crystal  space group  system  method  remark  result
trigonal CMo3N3Ta  P3m1, No. 156  Si incorporated on the C sublattice (SiC), on 1 of 4 sublattice sites  DFT (PBEsol)  doubtful: the average over energy may be far from the value at the Fermi level itself, and can even change the other way  N(E) within ~0.4 eV of EF 0.333 states/eV per atom
orthorhombic Ge2Ni2Pd4Si  Amm2, No. 38  (010) slab, 16.3-Å-thick slab  DFT-LDA  -  N(E) within ~0.2 eV of EF 0.333 states/eV per atom
rhombohedral BiNa2O6Ta  R3, No. 146  Cd incorporated on the Na sublattice (CdNa) (site 2 of 2), on 1 of 8 sublattice sites  HSE06 hybrid DFT  doubtful  computed widest band gap in the vicinity of the Fermi level 2.138 eV
monoclinic Bi2SSe2  Cm, No. 8  -  DD-r2SCANH  -  computed E_gap 1.17 eV
ordered MoSSe0.5Te0.5  -  sheet  DFT (PBEsol)  doubtful  electron affinity χ 3.60 eV
2H-SnS2  P-3m1  Bi substituting for Sn, 1 in 9  DFT-LDA  doubtful  net spin magnetic moment per cell 0.000 μB; largest local spin magnetic moment μ_spin 0.000 μB
rhombohedral AlBi2LaO6  R3, No. 146  -  r2SCAN meta-GGA  -  ΔHf -2.29 eV per atom
2H-MoSe2  -  Co incorporated on the Mo sublattice (CoMo), on 1 of 8 sublattice sites  HSE06 hybrid DFT  -  computed highest occupied to lowest unoccupied eigenvalue gap 0.165 eV; net spin magnetic moment per cell 1 μB; largest local spin magnetic moment μ_spin 1.903 μB
tetragonal InIr2W  P4/mmm, No. 123  (110) slab, 12.1-Å-thick slab  DFT-LDA  -  N(E) within ~0.2 eV of EF 0.577 states/eV per atom
orthorhombic Ge3Si2Sn  Pmm2, No. 25  neutral Ge on the Sn site (GeSn) (site 1 of 2), supercell size: 24 atoms, reference: pure elements  PET-OMat-S (machine-learned potential)  -  E_form -0.26 eV
tetragonal Sb2SiZn  I-42d, No. 122  (110) slab, 8.5-Å-thick slab  r2SCAN meta-GGA  -  average nearest-neighbor distance 2.569 angstrom; film thickness measured between the outermost atomic centers 7.284 angstrom; minimum atomic pair distance r_min 2.486 angstrom
Hf4ZnGa  P4/mcc  Cd substituting for Ga, 1 in 4  HSE06 hybrid DFT  -  substitutional energy 1.96 eV
β-P2W  -  Li incorporated on the W sublattice (LiW), with 12.5% lithium  HSE06 hybrid DFT  -  N(E) within ~0.4 eV of EF 0.165 states/eV per atom
rhombohedral NiPd2Sc4Zn  R-3m, No. 166  -  PET-OMat-S (machine-learned potential)  -  second-order elastic constant C44 26.85 GPa; Poisson's ratio (Voigt–Reuss–Hill average) 0.353; longitudinal acoustic velocity (polycrystalline average) 4.816 km/s; polycrystalline transverse sound velocity 2.296 km/s; ΘD (elastic) 294.4 K
monoclinic Al3Cu8Ni  C2, No. 5  Au incorporated on the Cu sublattice (AuCu) (site 5 of 5), on 1 of 32 sublattice sites  BEEF-vdW  doubtful: it includes the strain energy of another functional's geometry  substitutional energy 0.05 eV
orthorhombic C4NZr5  Immm, No. 71  neutral N on the C site (NC) (site 1 of 2), 30-atom supercell  r2SCAN meta-GGA  -  N(E) within ~0.4 eV of EF 0.166 states/eV per atom